IGZO [P2/m, #10], nitrogen–lithium complex ($\mathrm{N_{O}}$–$\mathrm{Li_{Zn}}$), Ga and Zn ordered in rows, charge -1, spin 1/2, on the O site with 2 Ga and 2 Zn at a mean 2.03 Å, about Cs symmetry, nucleus: O with 1 Ga at 2.00 Å and 3 In at 2.19 to 2.21 Å, 2.79 Å from the atom with the most spin, mean of 2 alike
functional: r²SCAN on HSE06 geometries
remark: in a test radical the isotropic part was over 25% off the all-electron value
¹⁷O A$_{iso}$: -8.12 MHz
¹⁷O dipolar hyperfine coupling T (A∥ = a$_{iso}$ + 2T): -4.61 MHz

the reaction Ti(N(CH3)2)2Cl2(g) + 2 SiH3CH3(g) → TiSi2(s) + 2 CH3NCH2(g) + 2 H2(g) + 2 CH4(g) + 2 HCl(g)
functional: rev-vdW-DF2
remark: this method missed its lab check, putting depositions too far uphill
ΔE$_{rxn}$ (electronic): 3.61 eV
reaction free energy at 200 °C with each gas at 1 bar: 0.44 eV
reaction free energy at 300 °C with each gas at 1 bar: -0.15 eV
reaction free energy at 400 °C with each gas at 1 bar: -0.75 eV

gaseous 1,2,4,5-C6H2F4, name: 1,2,4,5-tetrafluorobenzene
functional: binary-encounter-Bethe (BEB) theory on Hartree-Fock orbitals with an ωB97M-V threshold
σ$_{max}$ (total electron-impact ionization): 13.1 Å²

β-silicon nitride [P6$_3$/m, #176], selenium incorporated on the nitrogen sublattice, on the N site with 3 Si neighbours at a mean 1.73 Å, net spin 1 μB at charge 0 and 0 μB at charge -1
functional: DFT-r2SCAN
remark: one charge is never the lowest (negative U); such values missed their lab check
ΔE$_{rel}$ at q = 0, initial geometry q = -1: 1.21 eV
HR factor, q = 0, starting at the q = -1 geometry: 26
effective phonon frequency ħΩ for charge state 0 in the 0/-1 configuration coordinate diagram: 41 meV
ΔE$_{rel}$ at q = -1, initial geometry q = 0: 1.31 eV
HR factor, q = -1, starting at the q = 0 geometry: 26
effective phonon frequency ħΩ for charge state -1 in the 0/-1 configuration coordinate diagram: 46 meV

dissociative ionization of gaseous TaF$_5$(OH$_2$) to TaF$_5$⁺ + H$_2$O + 2e⁻ by electron impact
functional: ωB97M-V//ωB97X-D3(BJ)
remark: not checked against measurements
0 K thermochemical threshold energy: 14.28 eV

polar o-ZrO$_2$ co-doped on the cation sublattice with Y (6.25%) and Nb (6.25%), stress-free, one quasi-random Zr28Y2Nb2O64 cell
functional: r²SCAN+rVV10
ε$_r$^S (static, mean): 26.0
static relative permittivity ε$_r$ along the long axis a at constant strain: 22.1
low-frequency dielectric constant along [010], clamped cell: 28.1
κ along the polar axis c (static, fixed strain): 28.0

polar o-HfO$_2$ co-doped on the cation sublattice with Ca (6.25%) and Mo (6.25%), stress-free, one quasi-random Hf28Ca2Mo2O64 cell, uniform polarization reversal with the polar and spacer layers swapping roles
functional: DFT-r2SCAN
remark: not checked against measurements
energy of the polarization-reversed state with respect to the starting state, for a fixed dopant arrangement: -3.9 meV per formula unit
½ΔP on switching, c-axis component: 51.0 μC cm⁻²

reaction MoBr4(g) + N2H4(g) → Mo(s) + N2(g) + 4 HBr(g)
functional: CCSD(T) with measured sublimation enthalpies
ΔH_298K for the reaction: -1.16 eV

monoclinic P21/c ZrO$_2$ with 18.8% cation-site Sb doping and 4.69% of O sites vacant for charge compensation, stress-free, one quasi-random Zr26Sb6O61 cell
functional: r²SCAN+rVV10
remark: not checked against measurements
tr(ε$_∞$)/3: 5.14

vacant Se site in free-standing monolayer 2H-MoSe$_2$
functional: dielectric-dependent range-separated hybrid r²SCAN
preferred charge state when the Fermi level lies at the middle of the band gap: 0.00 e
highest thermodynamically stable charge state: 0.00 e
minimum stable defect charge q$_{min}$: -1 e

one sulfur atom incorporated on the silicon sublattice of CoSi at 3.0 Å below the Co/Si-terminated (100) face
functional: rev-vdW-DF2
remark: this method missed its lab check on pure metals; the clean slab may be magnetic
substitutional formation energy E$_f$ (μ_S from gaseous H$_2$S minus H$_2$, μ_Si from bulk solid Si): 1.61 eV

vapor-phase elimination of atomic F from AgF$_2$ to give AgF
functional: r²SCAN-D4//ωB97X-D3(BJ)
remark: not checked against measurements
bond dissociation energy D_0: 2.45 eV

gaseous PbCl⁻, anion of: lead monochloride
functional: ωB97M-V//ωB97X-D3(BJ)
multiplicity of the most stable spin state: 3

gaseous IrO, name: iridium monoxide
functional: PBE0-D3(BJ)//ωB97X-D3(BJ)
remark: not checked against measurements; includes a large, rough spin-orbit shift
vertical photodetachment energy of the anion: 1.98 eV

gas-phase reaction AlH2(SMe) → AlH2 + SMe
functional: a collision-limit estimate on CCSD(T)//PBE0-D3(BJ)
remark: not checked against measurements
log10 of the upper limit to the high-pressure-limit rate constant (s⁻¹) at 200 °C: -23.9
log10 of the upper limit to the high-pressure-limit rate constant (s⁻¹) at 300 °C: -16.7
log10 of the upper limit to the high-pressure-limit rate constant (s⁻¹) at 400 °C: -11.6

Ni-site P at the (110) twin boundary in NiSi (MnP structure type), one solute atom per 0.68 nm²
functional: DFT-r2SCAN
remark: not checked against measurements
min E$_{seg}$ vs. substitutional solute in bulk NiSi (E$_{seg}$ < 0: segregation favored): -0.61 eV